Simulation summary

HSE06 predicts that interstitial chromium (Cr<sub>i</sub>) in HfZrO<sub>4</sub> (HZO) in P-1 (chemically ordered alloy) (remark: a lower state may be missing; less sure for a partly filled d or f shell; a charge may not be stable; the host's gap may be too narrow; this method missed its lab check) has a (+/0) defect level above the top of the valence band of 5.00 eV, a (+/0) defect level below the bottom of the conduction band of 0.45 eV, a (0/-) defect level above the top of the valence band of 5.12 eV and a (0/-) defect level below the bottom of the conduction band of 0.33 eV.
HISS gives sulfur-site nitrogen (NS) in cubic zinc(II) sulfide (net magnetization 1 μB (q = +2), 0 μB (q = +1)) (remark: it has rearranged away from the named sites; this method missed its lab check) a (2+/+) defect level above the top of the valence band of 0.42 eV and a (2+/+) defect level below the bottom of the conduction band of 3.50 eV.